Tl$_2$Ga$_2$SbBi$_3$ [Pm], -2.4% (001) biaxial strain by DFT-PBEsol -> volume 28 Å³ per atom
HfZrSnS$_6$ [P3m1], -1% (0001) biaxial strain by HSE06@PBE -> computed band gap 1.7 eV
wurtzite BeTe, -1.5% (0001) biaxial strain by PET-MAD-S 1.6 (machine-learned potential) -> volume 22 Å³ per atom
ScPb$_2$BiO$_6$ [P4/mmm] by optB86b-vdW (remark: doubtful: it includes the strain energy of another functional's geometry) -> formation energy -1.8 eV per atom
HfZr2TiO8 [I-42m], -1.5% uniaxial strain along [100] by mBJ -> electron effective mass 3.76 electron masses
ordered Hf$_{0.75}$Ti$_{0.25}$Se$_2$, isolated sheet by DFT-PBEsol -> work function 5.3 eV
Mg$_2$ZnO$_3$ [P-3m1], +2% strain along the [0001] axis, no transverse cell relaxation by PET-OMAD-S (machine-learned potential) (remark: without LO-TO splitting) -> highest zone-center phonon 591 cm⁻¹
HfMn$_3$Fe$_3$SiGe$_5$ [P2] by DFT-PBEsol -> magnetic moment 0.7 μB per atom